Simulation summary

crystal & space group & case & theory & remark & ⁴³Ca hyperfine tensor eigenvalue of smallest absolute value [MHz] & middle principal ⁴³Ca hyperfine interaction constant by absolute value [MHz] & largest-magnitude principal value of the ⁴³Ca hyperfine tensor [MHz] \\
\hline
alpha-Al2O3 & R-3c & Ca on Al's site next to Cl on O's site, charge +1, spin 1/2, about C1 symmetry, nucleus: Ca with 7 O at 2.09 to 2.86 Å and 1 Cl at 2.51 Å, part of the defect, 4.0 Å from the atom with the most spin & HSE06 & the isotropic part lacks core polarization & -9.10 & -9.12 & -20.3 \\
wurtzite GaN & P6$_3$mc & manganese–calcium defect pair (Mn$_{\mathrm{Ga}}$–Ca$_{\mathrm{Ga}}$), charge 0, spin 3/2, about Cs symmetry, nucleus: Ca with 4 N at 2.21 to 2.29 Å, part of the defect, 3.17 Å from the atom with the most spin & HSE06 & the isotropic part lacks core polarization & -0.52 & -0.73 & -0.91 \\